DFT results

With r2SCAN, we obtain for Zn at the W Σ3 (112) symmetric tilt GB with [1-10] tilt axis (bcc) (most stable site, one solute atom per 0.74 nm²) a nearest W neighbour distance from the Zn solute of 2.70 angstrom, a Bader partial charge of the Zn impurity atom of -0.08 e and a Voronoi cell volume of the Zn solute of 16.2 Å3.